DFT results

Crystal & Symmetry & System & Method & Remark & Result \\
\hline
(001)-oriented B31 nickel monosilicide surface & - & thickness t = 8.3 Å & DFT-LDA & - & density of electronic states g(E) within roughly 0.2 eV on either side of the Fermi level 0.434 states/eV per atom \\
(100)-oriented orthorhombic cobalt monophosphide surface & - & thickness t = 7.5 Å & r²SCAN & - & density of electronic states g(E) within roughly 0.2 eV on either side of the Fermi level 0.528 states/eV per atom \\
WGeSi & - & film, in (110) orientation,, roughly 9 Å in thickness, outermost Ge sites occupied by Pt & DFT-LDA & - & density of electronic states g(E) within roughly 0.2 eV on either side of the Fermi level 0.635 states/eV per atom \\
(11-20)-oriented rhombohedral ordered CdS0.5Se0.5 surface & R-3m & thickness t = 5.9 Å & GGA-PBE & doubtful & density of electronic states g(E) within roughly 0.2 eV on either side of the Fermi level 0.368 states/eV per atom \\
(100)-oriented tetragonal zirconium trialuminide surface & - & thickness t = 6.0 Å & GGA-PBE & - & density of electronic states g(E) within roughly 0.2 eV on either side of the Fermi level 0.713 states/eV per atom \\
TiCu & P-6m2 & - & GGA-PBEsol & - & density of electronic states g(E) within roughly 0.2 eV on either side of the Fermi level 1.191 states/eV per atom; average v_F 2.737 10⁵ m/s \\
Ti2NbN3 & I4/mmm & (001) surface, 6.4 Å film & r2SCAN+rVV10 & - & density of electronic states g(E) within roughly 0.2 eV on either side of the Fermi level 0.342 states/eV per atom \\
(010)-oriented orthorhombic NiCoSi2 surface & Pmc2_1 & thickness t = 5.8 Å & GGA-PBE & - & density of electronic states g(E) within roughly 0.2 eV on either side of the Fermi level 0.773 states/eV per atom \\
FeSe & P63mc & (10-10) surface, 13.5 Å film & GGA-PBE & not the ground state & density of electronic states g(E) within roughly 0.2 eV on either side of the Fermi level 1.123 states/eV per atom; spin polarisation in the vicinity of the Fermi level -40.25 %; highest spin moment of any atom 2.960 μB \\
W4Ag & Fmmm & (010) surface, 4.5 Å film & GGA-PBE & - & density of electronic states g(E) within roughly 0.2 eV on either side of the Fermi level 0.771 states/eV per atom \\
(111)-oriented fcc elemental rhodium surface & - & thickness t = 19.7 Å & GGA-PBEsol & - & density of electronic states g(E) within roughly 0.2 eV on either side of the Fermi level 1.403 states/eV per atom \\
trigonal hafnium(IV) telluride (HfTe2) & P-3m1 & nanosheet, 2-layer & PBE+D3(BJ) & - & density of electronic states g(E) within roughly 0.2 eV on either side of the Fermi level 0.279 states/eV per atom \\
PtNiAl2 & Pmn21 & (100) surface, 6.2 Å film & GGA-PBEsol & - & density of electronic states g(E) within roughly 0.2 eV on either side of the Fermi level 0.457 states/eV per atom \\
NiAs-type CrTe & P63/mmc & (10-10) surface, 14.0 Å film & GGA-PBE & - & density of electronic states g(E) within roughly 0.2 eV on either side of the Fermi level 0.602 states/eV per atom; spin polarisation in the vicinity of the Fermi level 47.80 %; highest spin moment of any atom 3.696 μB \\
trigonal TiSSe & P3m1 & nanosheet, 4-layer & vdW-DF & - & density of electronic states g(E) within roughly 0.2 eV on either side of the Fermi level 0.218 states/eV per atom \\
(10-10)-oriented hexagonal PdMnGe surface & P-62m & thickness t = 4.0 Å & GGA-PBE & - & density of electronic states g(E) within roughly 0.2 eV on either side of the Fermi level 0.586 states/eV per atom; spin polarisation in the vicinity of the Fermi level -36.29 %; highest spin moment of any atom 3.698 μB \\